First-principles data

Crystal & Space group & Case & Method & Theoretical smallest direct gap [eV] \\
\hline
Cu4ZrS4 & No. 121 & -1.6% biaxial strain parallel to (110) & PBEsol & 1.643 \\